{"compound": "amorphous oxide of In and Ga in the atomic ratio 1:5", "system": "O atom (bonded to 3 Ga; 2.82 Å from the defect) at an O vacancy (charge 0; the missing O was bonded to 3 Ga; nearest metals Ga at 1.5 Å, Ga at 1.8 Å, Ga at 2.4 Å, Ga at 2.9 Å and In at 3.6 Å)", "method": "HSE06 on r2SCAN geometries", "remark": "such values missed their lab check; a learned potential made the glass", "¹⁷O C_Q [MHz]": 5.23}
{"compound": "amorphous oxide of In and Ga in the atomic ratio 2:1", "system": "O atom (bonded to 4 In; 3.02 Å from the defect) at an O vacancy (charge 0; the missing O was bonded to 3 In and 1 Ga; nearest metals In at 2.0 Å, In at 2.1 Å, In at 2.1 Å, Ga at 2.3 Å and Ga at 4.0 Å)", "method": "HSE06 on r2SCAN geometries", "remark": "such values missed their lab check; a learned potential made the glass; it may ionize in a larger cell", "¹⁷O C_Q [MHz]": -1.26}
{"compound": "amorphous oxide of Ga and Zn in the atomic ratio 5:1", "system": "O atom (bonded to 3 Ga; 2.93 Å from the defect) at an O vacancy with one H 2.1 Å away (charge -1; as H on metal; the missing O was bonded to 3 Ga; the metals nearest to the vacant site are Ga at 1.5 Å, Ga at 1.6 Å, Ga at 2.1 Å, Ga at 3.2 Å and Zn at 3.3 Å)", "method": "HSE06 on r2SCAN geometries", "remark": "such values missed their lab check; a learned potential made the glass; metals trap two of the electrons", "¹⁷O C_Q [MHz]": 6.44}